| Compound | Space group | Theory | Result |
|---|---|---|---|
| NiCoMnF6 | P-31c | r2SCAN+U | density 4.54 g/cm3; decomposition energy (negative if stable) 43 meV/atom |
| IrSn₂TlS₆ | P6₃/mcm | GGA-PBE | volume per atom 28 Å3/atom |
| AuLi₃C₄ | I4/mmm | r²SCAN | ΔE_f 0.2 eV per atom |
| InNaK₂P₂ | Ibam | HSE | calculated band gap 1.8 eV |